Calculated properties

Q: What does transition-state theory on rev-vdW-DF2//r²SCAN+rVV10 give for the reaction C5H7O2* + H* → Hacac at a full inhibitor layer of acetylacetone (enol) (bound by Hacac + OH* → C5H7O2* + H2O; 2.5 per nm²) on amorphous RuO2 film on Ru(0001) bearing 3.8 OH/nm² (model of the native oxide on Ru) (slab cell with a surface area of 1.57 nm²) (remark: r2SCAN+rVV10 missed its lab check on layers' densities and losses; its electronic state is in doubt; one patch of a glass that a learned potential made; other bonds change too)?
A: The Ea for desorption of the gaseous product (Arrhenius, 250 °C) is 0.74 eV and the log10 of the rate coefficient for desorption of the gaseous product in s⁻¹ at 250 °C is 12.5.

Task: estimate the transition-state theory on r²SCAN+rVV10 result for the reaction Ru(EtCp)2 → C14H17Ru* + H* (by C-H scission; Ru(EtCp)2 = bis(ethylcyclopentadienyl)ruthenium) at a full inhibitor layer of (tert-butyl)(dimethylamino)dimethylsilane (bound by SiMe2(tBu)(NMe2) → SiC8H20N* + ½ H2; 1.9 per nm²) on bare Ru(0001) (1.57 nm² cell, gas at 10 Pa) (remark: not checked against measurements; an unconfirmed saddle; the inhibitors move aside, over an unknown barrier; with estimated vibrations).
Answer: Arrhenius activation energy at 250 °C, relative to the adsorbed state 1.58 eV, log10 A (s⁻¹), reaction from the adsorbed state, 250 °C 12.8, log10 of the surface reaction rate constant relative to the adsorbed state, k in s⁻¹, T = 250 °C -2.4, log10(k_−1/s⁻¹) for the reverse step at 250 °C 6.5 and decadic logarithm of the reaction probability per incident molecule at 250 °C -13.5